Simulation summary

According to r2SCAN meta-GGA, Al4 Ir1 Y1 in Cmcm has an electronic density of states at the Fermi level N(EF) of 0.29 per eV per atom.
According to r²SCAN+rVV10, O1 Rb1 Sb1 Se1 in Cc has an EFG Vzz (Se) of 31.2 ×10²¹ V/m² and a (Vxx − Vyy)/Vzz at the Se site of 0.36.
According to r2SCAN meta-GGA, Ga1 Pr1 Zn1 in P63/mmc has a volume-specific absorption cross-section σ_abs/V of a small sphere in H₂O (400–700 nm) of 17 μm²/μm³ and a volume-specific absorption cross-section σ_abs/V of a small sphere in H₂O (700–1350 nm) of 7.2 μm²/μm³.
According to r2SCAN meta-GGA, Li1 O4 Rh1 Zr1 in Imma has an energy above the convex hull of 69 meV/atom, a cohesive energy per atom of 5.79 eV per atom and a D_calc of 5.40 g cm⁻³.
According to r2SCAN meta-GGA, Nb2 O11 Sr1 V2 in Cm has a D_calc of 3.86 g cm⁻³.
At the r2SCAN meta-GGA level, Cu1 In1 Ni1 Pt1 in F-43m shows a L* value of 80, a CIE 1976 a* coordinate of -1, a CIELAB b* of 3 and a C* (CIELAB color) of 3.
According to r2SCAN meta-GGA, Ba2Pt2Ge in C2/c has a ρλ along the worst axis of 62.5 ×10⁻¹⁶ Ω m².
At the r2SCAN meta-GGA level, Mn1 Se2 Zn1 in R3m shows an average Bader volume per Zn atom of 14.9 Å^3, an average Bader volume per Mn atom of 15.1 Å^3 and an average Bader volume per Se atom of 32.7 Å^3.
According to r²SCAN+rVV10, C4H4N8O2 in P21/c has a Bader partial charge averaged over C sites of 1.52 e, a Bader partial charge averaged over H sites of 0.37 e, a Bader partial charge averaged over O sites of -1.24 e and a Bader partial charge averaged over N sites of -0.63 e.
At the r²SCAN with spin–orbit coupling level, Cd2 F8 Ga1 Na1 in Cmmm shows a SOC-induced valence-band spin splitting of 0.00 meV, a linear-in-k valence-band spin-splitting parameter of 0.00 eV Å, a conduction-electron spin splitting of 0.00 meV and a k-linear conduction-band spin-splitting coefficient of 0.00 eV Å.
At the r2SCAN meta-GGA level, Fe2 Ni1 Pt1 in Pmmm shows a plasma frequency of 6.34 eV, an RMS Fermi velocity of 5.69 ×10⁵ m/s, a ρ0λ product of 8.44 ×10⁻¹⁶ Ω m², a ħω_p,min of 6.19 eV, a maximum plasma frequency of 6.42 eV and a ρλ product along the best axis of 7.77 ×10⁻¹⁶ Ω m².
At the r2SCAN meta-GGA level, Ta4Nb3Au2 in C2/m shows an elastic constant C11 of 273 GPa, an elastic constant C12 of 171 GPa, an elastic constant C13 of 132 GPa, an elastic constant C22 of 252 GPa, an elastic constant C23 of 178 GPa and an elastic constant C33 of 275 GPa.
At the r2SCAN meta-GGA level, Co6 Ga1 Ti5 in Immm shows a magnetic moment of 0.41 μ_B/atom.
According to r2SCAN meta-GGA, Co1 Nb1 Ru1 Zn1 in F-43m has a formation enthalpy of -0.23 eV per atom.
According to r2SCAN meta-GGA, Ag1 Ca1 Se3 Y1 in C2/m has an average Bader volume per Ag atom of 21.3 Å^3, an average Bader volume per Ca atom of 14.7 Å^3, an average Bader volume per Y atom of 15.1 Å^3 and an average Bader volume per Se atom of 32.8 Å^3.
At the r²SCAN+rVV10 level, C28H36N2 in P-1 shows an energy above the convex hull of 117 meV/atom, a cohesive energy per atom of 4.76 eV per atom and a D_calc of 1.17 g cm⁻³.
At the r2SCAN meta-GGA level, Y3Ag4Sn4 in Immm shows a DOS at EF with SOC of 0.21 per eV per atom.
At the r²SCAN+rVV10 level, Ag2 As1 Ga1 Se4 in I-4 shows a formation enthalpy of -0.20 eV per atom.
At the r²SCAN+rVV10 level, Cs1 Ge1 I6 Np1 in C2 shows an electron density-of-states effective mass of 12 mₑ, an effective density of states at the conduction band edge at 300 K of 1e+21 per cm³, an energy separation to the next conduction band of the same spin of 0.02 eV, an energy distance to the bottom of the conduction band of opposite spin of 0.52 eV, a DOS effective mass m*_DOS (holes) of 11 mₑ and a 300 K effective density of valence-band states NV of 9.7e+20 per cm³.
At the r2SCAN meta-GGA level, CuZn(SeO3)2 in P21/c shows an elastic constant C46 of 2.2 GPa.
According to r2SCAN meta-GGA, Al4 Ga3 in Immm has a N_4s(EF) of Ga in states/(eV·Ga atom) of 0.12, a N_4p(EF) of Ga in states/(eV·Ga atom) of 0.24 and a N_3p(EF) of Al in states/(eV·Al atom) of 0.22.
At the r²SCAN with spin–orbit coupling level, Cl2 Hg1 I1 Rb1 in Pmmn shows a SOC-induced valence-band spin splitting of 0.00 meV, a linear-in-k valence-band spin-splitting parameter of 0.00 eV Å, a conduction-electron spin splitting of 0.00 meV and a k-linear conduction-band spin-splitting coefficient of 0.00 eV Å.
At the r²SCAN shifted to the HSE06 gap level, Au1 Cu1 F6 Zn1 in C2/c shows a long-wavelength refractive index of 1.74, a high-frequency dielectric constant of 3.03, an index of refraction n for 589 nm light of 1.83, an optical birefringence (λ → ∞) of 0.186, an optical birefringence at 589 nm of 0.246 and a V-number of 7.2.
According to r2SCAN meta-GGA, Al6 Pd2 Zn1 in C2/m (remark: metallic, and in good metals electrons carry most of the heat) has a B/G of 2.44, a longitudinal sound velocity of 5.88 km/s, a shear wave velocity of 3.03 km/s, an average speed of sound of 3.39 km/s, a Debye temperature of 409 K and a glass limit of κ_lat of 1.1 W m⁻¹ K⁻¹.
According to r²SCAN+rVV10, Cs2 In1 P1 in Amm2 has a cell volume per atom of 40.6 A^3/atom.
According to r2SCAN meta-GGA, Al2 Ca2 Mg1 in Immm has a formation enthalpy of -0.19 eV per atom.
At the r²SCAN+rVV10 level, Ag3 Bi4 Mg1 Sr2 in P-4m2 shows a L* value of 73, a CIE 1976 a* coordinate of 0.00, a CIELAB b* of -4 and a C* (CIELAB color) of 4.
At the r²SCAN+rVV10 level, Ba3 N1 Sn1 in P63/mmc (remark: metallic, and in good metals electrons carry most of the heat) shows a B/G of 2.72, a longitudinal sound velocity of 2.66 km/s, a shear wave velocity of 1.32 km/s, an average speed of sound of 1.49 km/s, a Debye temperature of 137 K and a glass limit of κ_lat of 0.28 W m⁻¹ K⁻¹.
At the r2SCAN meta-GGA level, Al4 Ca2 Cu3 Pt1 in P-4m2 shows a n(Pt 5d) per atom summed over filled states of 9.1, a normalized first moment of the occupied Pt 5d projected density of states about EF of -3.89 eV, a n(Cu 3d) per atom summed over filled states of 9.7, a normalized first moment of the occupied Cu 3d projected density of states about EF of -3.45 eV, a n(Al 3p) per atom summed over filled states of 2.6 and a normalized first moment of the occupied Al 3p projected density of states about EF of -2.79 eV.
At the HSE06 hybrid DFT level, C14H20O3S in C2 shows a theoretical smallest direct gap of 5.17 eV and a theoretical band gap with SOC of 5.08 eV.
According to r²SCAN shifted to the HSE06 gap, Ga2 O7 Si2 in C2/m has a photon energy at which the direct absorption coefficient reaches 1 μm⁻¹ of 5.82 eV, a theoretical optical absorption onset relative to Eg of 0.08 eV, a photon energy at which the direct absorption coefficient reaches 10 μm⁻¹ of 7.09 eV, an optical absorption coefficient for vertical transitions at a wavelength of 589 nm of 0.00 per μm and a limiting efficiency of a 0.5-micrometre-thick solar cell based on the direct absorption spectrum of 0.0 %.
According to r²SCAN+rVV10, Ba2 Pd1 S3 in Immm has a B/G of 1.91, a longitudinal sound velocity of 4.37 km/s, a shear wave velocity of 2.43 km/s, an average speed of sound of 2.70 km/s, a Debye temperature of 269 K and a glass limit of κ_lat of 0.57 W m⁻¹ K⁻¹.